Calculated properties

At the PET-OMat-S (machine-learned potential) level, Y3ZrCo6Al2 in R3m shows a bulk modulus of 118 GPa.

At the PET-OMAD-S+D3(BJ) (machine-learned potential) level, BaSBr in Immm, no. 71 shows a bulk modulus of 28 GPa.

According to DFT (PBEsol), CoAl2 in Fm-3m, no. 225 has a bulk modulus of 125 GPa.

At the MACE-MPA-0 (machine-learned potential) level, Cu2CdSnSe3S in Cm shows a bulk modulus of 52 GPa.

At the DFT (PBEsol) level, MgZnO2 in I41/amd shows a bulk modulus of 174 GPa.

At the PET-OMAD-S (machine-learned potential) level, Nb2W3 in R-3m, no. 166 shows a bulk modulus of 233 GPa.

According to HSE06 hybrid DFT, LiRh2Mg in Fm-3m has a bulk modulus of 115 GPa.

According to DFT (PBEsol), Ta2CuAl3 in R-3m, no. 166 has a bulk modulus of 173 GPa.